Computed values

Sr2Sc2O5 (space group P4/mmm, tetragonal), uniaxial strain ∥ [100]: -2%
functional: DFT-r2SCAN
conduction-band effective mass: 0.75 m_e

SnMoS4, 2D sheet, biaxially strained in plane by +0.8%
functional: PET-MAD-S 1.6 (machine-learned potential)
energy relative to the unstrained structure: 1.488 meV/atom
avg. in-plane σ2D (tension > 0): 0.851 N/m